First-principles data

tetragonal (P42/nmc) Hf0.75Zr0.25O2 with Mg on 3.12% of the cation sites and compensating vacancies on 1.56% of the O sites, stress-free, one quasi-random Hf23Zr8MgO63 cell | HSE06 on r2SCAN+rVV10 geometries (remark: not checked against measurements) | ΔE_HOMO relative to the polar Pca2_1 phase, aligned at the anions: -0.11 eV | conduction band minimum relative to that of the polar Pca21 phase (aligned at the anions): 0.56 eV
hydrogen-terminated 4H-SiC(0001) with one Si-H bond per top-layer Si atom, etch step (*C)Si(OH)3 + H2O(g) + H2O(g) → *CH + H2O(g) + Si(OH)4(g) (H2O breaking the last Si-C back bond, with a second H2O as the proton's relay; once the site has reacted with 2 H2O), in-plane cell area of 0.98 nm² | r2SCAN+rVV10 (remark: this method missed its lab check on barriers; may include the relief of strain in an etched pit; on the hexagonally stacked one of this polytype's two terraces; other bonds change too) | activation energy of the reverse reaction starting from the adsorbed products: 4.86 eV
gallium zinc oxide (amorphous, 1 Ga per 5 Zn), O atom (bonded to 4 Zn; 3.61 Å from the defect) at an O vacancy holding one H (charge -1; as H on metal; the missing O was bonded to 2 Ga and 1 Zn; nearest metals Ga at 1.4 Å, Ga at 1.6 Å, Zn at 1.7 Å, Zn at 3.2 Å and Zn at 3.3 Å) | HSE06 on r2SCAN geometries (remark: such values missed their lab check; a learned potential made the glass; it may ionize in a larger cell; metals trap two of the electrons, and in HSE06 such forms are almost never as stable as charge +1) | ¹⁷O quadrupole coupling C_Q (eQV_zz/h): 4.69 MHz
low-cristobalite SiO₂(101) (single-silanol coverage: 4.9 nm⁻²), band of the antisymmetric B-O stretch of OH bonded to B (one mode per cell) at the reacting site before the step B-O-H* + HfCl4 → B-O-HfCl3* + HCl (earlier: BCl3 binds at O-H and loses Cl as HCl, then H2O replaces the grafted group's Cl with OH, releasing HCl (twice)), simulation cell of 1.6 nm² | rev-vdW-DF2 | mean bond length ⟨r⟩ of the stretching bonds: 1.380 Å
wurtzite GaN in P63mc, Be on Ga's site next to a vacancy of N, net spin 0 μB at charge +2 and 1 μB at charge +1 | DD-r2SCAN (remark: one charge is never the lowest (negative U); such values missed their lab check) | classical (Franck-Condon) emission energy for radiative electron capture at charge +2: 1.31 eV | E_opt (vertical), electron photoionization to the conduction band from charge +1: 3.33 eV | vertical emission energy for radiative hole capture at charge state +1: 0.36 eV | vertical hole photoionization energy of the defect in charge state +2: 2.38 eV
regular near-interface Si-O bond for (100)-oriented orthorhombic Hf₀.₅Zr₀.₅O₂ on amorphous SiO₂, 0.1 Å into the amorphous SiO2 from interface 2, total charge 0, reaction: among the atoms of Si-O + H2, a step that breaks Si-O and H-H and forms Zr-O, Si-H and O-H | r2SCAN+rVV10 + transition-state theory with a kT/h prefactor (remark: one path at one site in one model; a more direct path may be much lower; not checked against measurements) | order of magnitude, log10(k/s⁻¹), of the forward rate with zero-point vibrational energy correction at 125 °C: -22.4 | order of magnitude, log10(k/s⁻¹), of the forward rate with zero-point vibrational energy correction at 400 °C: -7.8 | zero-point-corrected log10 of the reverse reaction rate in s⁻¹ at 125 °C: 4.1 | zero-point-corrected log10 of the reverse reaction rate in s⁻¹ at 400 °C: 7.9
the reaction Si3H8* → SiH3SiHSiH3* + H* on Si-terminated PtSi(011) (axes b < a < c) precovered with 15.8 Si per nm², 1.58 nm² cell | rev-vdW-DF2 (remark: this method missed its lab check on clean surfaces' barriers; the surface itself rearranges; the layer rearranges into a lower form than its reference; an adsorbed state may be short-lived; the search may have missed a lower arrangement of the layer) | reverse Ea relative to isolated adsorbed products: 1.94 eV
pristine NiAl(110), ordered monolayer of the amine C4H11N (R-NH2 → RNH2*, R = butyl), coverage 3.46 molecules nm⁻², 2 per surface cell | optB88-vdW on rev-vdW-DF2 geometries (remark: not checked against measurements) | SAM formation energy per molecule vs the unfunctionalized surface and gas-phase precursor (negative if exothermic): -1.26 eV
TiSi₂ in Cmcm, No. 63, Rh at an interstitial site (Rhᵢ) | RPBE on r2SCAN geometries (remark: not checked against measurements) | E_sol(Rh) vs. bulk Rh: 0.30 eV
anatase TiO2 (I41/amd) with Cl on 1.56% of the O sites (9.1×10²⁰ cm⁻³), periodic array of neutral dopants, at the undoped r2SCAN lattice, site symmetry m, no spin-orbit coupling | r²SCAN (remark: not checked against measurements; another form is close in energy, and other methods may prefer it) | number of free electrons donated by each dopant atom: 1
pristine (111) facet of Pd, ordered monolayer of the amine C6H7N (R-NH2 → RNH2*, R = phenyl), coverage 3.81 molecules nm⁻², 2 per surface cell | BEEF-vdW on rev-vdW-DF2 geometries (remark: this kind of calculation missed its lab check; r2SCAN+rVV10's magnetism here may be an artefact; such changes were mostly too negative) | work function shift ΔΦ on coating: -2.03 eV
Al₃Ir in P6₃/mmc, No. 194, freestanding 0.95-nm-diameter nanowire oriented along the [21̄1̄0] direction, 20 atoms/cell, cell formula Al₁₅Ir₅, 300 K, I ∥ wire axis | RPBE on rescaled r2SCAN geometries (remark: not checked against measurements) | ballistic conductance: 4.29 G₀ | area-normalized ballistic conductance: 0.454 ×10¹⁵ S/m² | ballistic conductance per unit area relative to bulk: 1.75 | bulk-normalized conductivity (CRTA, same τ as bulk): 1.07
zircon-type ZrSiO₄, complex formed by a Si vacancy defect and an O vacancy defect (Vac_Si–Vac_O), charge -1, spin 1/2, about C1 symmetry, nucleus: Si with 4 O at 1.62 to 1.63 Å, 3.74 Å from the atom with the most spin | HSE06 (remark: this charge is never the stable one) | spin density integrated over the atom's Voronoi cell: 0.009 electrons | s-orbital spin population in the atom's PAW sphere: 0.003 electrons | net p-electron spin within the atom's projector augmented-wave sphere: 0.006 electrons | integrated d spin density inside the atomic PAW sphere: 0.003 electrons
wurtzite AlN, Mo replacing Al (Mo_Al), charge 0, spin 1/2, about Cs symmetry, nucleus: Al with 4 N at 1.87 to 1.89 Å, 3.19 Å from the atom with the most spin, mean of 2 alike | HSE06 (remark: the ground state is unsure) | quadrupole coupling constant CQ(²⁷Al): -1.88 MHz | asymmetry parameter of the electric-field-gradient (EFG) tensor: 0.44 | spin density integrated over the atom's Voronoi cell: 0.004 electrons | net p-electron spin within the atom's projector augmented-wave sphere: 0.001 electrons
pristine (111) facet of Au, ordered monolayer of the phosphonic acid C11H23O3P (R-PO(OH)2 → RPO3H* + ½ H2, R = undec-10-enyl), coverage 3.43 molecules nm⁻², 1 per surface cell | optB88-vdW on rev-vdW-DF2 geometries (remark: not checked against measurements; noisy by about 0.05 eV; without the herringbone reconstruction) | work function of the bare surface: 5.48 eV
zero-bias MIM junction of FE ZrO₂(111) (Pca2_1) with Ru(0001) on both sides, 6 cation planes thick, hcp Ru strained to fit the film, abrupt single-domain model, polarization counted from cubic fluorite, with 1 O removed for each outermost cation at its top interface, polarized away from the top interface | RPBE on r2SCAN+rVV10 geometries (remark: not checked against measurements) | top-interface CBO shift from the stoichiometric-interface value: -0.19 eV